{"compound": "MnFe2Si", "space_group": "Fm-3m", "system": "+3.6% shear strain between [110] and [001]", "method": "MACE-MPA-0 (machine-learned potential)", "lowest zone-center optical phonon frequency (negative if imaginary) [1/cm]": 188.4}
{"compound": "KHI2", "space_group": "I4/mcm", "system": "+3% biaxial strain in the (001) plane, other dimensions held", "method": "WC", "calculated minimum vertical band gap [eV]": 3.654}
{"compound": "Zn3Si", "space_group": "P63/mmc", "system": "on the lattice of Cu3Si", "method": "r²SCAN-L", "electronic DOS in a window of about ±0.2 eV centered on the Fermi energy [states/eV per atom]": 0.313}
{"compound": "RbNaCdSe2", "space_group": "I-4m2", "method": "DFT-PBEsol", "calculated minimum vertical band gap [eV]": 1.057}
{"compound": "Ti6PtAl2", "space_group": "P-62m", "method": "PET-OMAD-S (machine-learned potential)", "lowest zone-center optical phonon frequency (negative if imaginary) [1/cm]": 114.9}
{"compound": "Cd4HgS4Te", "space_group": "I-4m2", "method": "PET-MAD-S 1.6 (machine-learned potential)", "B0 [GPa]": 53}
{"compound": "ZrTeHBr", "space_group": "R3m", "system": "on the lattice of ZrTeHI", "method": "SevenNet-0+D3(BJ) (machine-learned potential)", "remark": "without LO-TO splitting", "highest optical phonon frequency at Γ [1/cm]": 1034}
{"compound": "Cd2ScZn", "space_group": "F-43m", "method": "MS2", "electronic DOS in a window of about ±0.2 eV centered on the Fermi energy [states/eV per atom]": 0.343, "mean Fermi velocity ⟨vF⟩ [10⁵ m/s]": 7.395}